First-principles data

tetragonal HfCrIr$_6$ (P4/mmm, tetragonal) | hybrid DFT (HSE06) | density of states within about 0.2 eV of the Fermi level: 0.522 states/eV per atom | spin polarisation near the Fermi level: 10.14 % | largest spin moment on one atom: 2.707 μB
monoclinic Zn$_4$SiGe$_3$O$_{12}$ (Cm, monoclinic), +1% biaxial strain in the (010) plane | rigid-ion Morse (force field) | energy relative to the unstrained cell: 0.750 meV/atom | mean in-plane stress, positive in tension: 0.861 GPa